compound  symmetry  theory  result
CaAu2F8  No. 58  r²SCAN  distance between the nearest gold and fluorine atoms 1.93 Å; distance between the nearest calcium and fluorine atoms 2.29 Å
ZnNiO2  R-3m  r²SCAN+U  distance between the nearest nickel and oxygen atoms 2.10 Å; distance between the nearest zinc and oxygen atoms 2.12 Å
Ba7Pt3  P63mc  r²SCAN  distance between the nearest barium and platinum atoms 3.11 Å
Ba8Te4Se3S  No. 166  r²SCAN+rVV10  distance between the nearest barium and sulfur atoms 3.29 Å; distance between the nearest barium and selenium atoms 3.32 Å; distance between the nearest barium and tellurium atoms 3.46 Å